Mn2TaAl (P4/mmm) was studied in r2SCAN, where its quadrupole coupling size (Ta) equals 607 MHz, its highest NQR line (Ta) equals 130 MHz, its field gradient Vzz (Al) equals 1.55 ×10²¹ V/m², its field gradient's asymmetry (Al) equals 0.00, its quadrupole coupling size (Al) equals 5.51 MHz and its highest NQR line (Al) equals 1.65 MHz. ScCu2In (P63/mmc) was studied in r2SCAN, where its mean Bader basin volume (Sc) equals 11.8 Å³, its mean Bader basin volume (Cu) equals 16.3 Å³ and its mean Bader basin volume (In) equals 22.1 Å³. ordered Hf0.75Ti0.25Ir3 (P4/mmm) was studied in r2SCAN, where its interband ε2 (0.5 eV) equals 50, its interband ε2 (0.75 eV) equals 30, its interband ε2 (1 eV) equals 29, its interband ε2 (1.25 eV) equals 42, its interband ε2 (1.5 eV) equals 22 and its interband ε2 (2 eV) equals 22. Within r2SCAN, iridium-193 Mössbauer spectra of Co2Ir (P6/mmm) is found to have an isomer shift against Ir metal (Ir) of 0.48 mm/s.